First-principles data

| crystal | symmetry | case | functional | result |
|---|---|---|---|---|
| Zn2TaN3 | Cmc21 | - | HSE06 | formation energy -0.58 eV per atom |
| cubic BCo$_{6}$Pa$_{2}$ | Fm$\bar{3}$m | (311) face | r2SCAN | surface energy 2.16 J/m² |
| orthorhombic N$_{2}$OZr$_{6}$ | Pnnm | (102) face | r2SCAN | work function 2.89 eV |
| Ag3Ga | P-6m2 | - | r2SCAN | formation energy 0.01 eV per atom |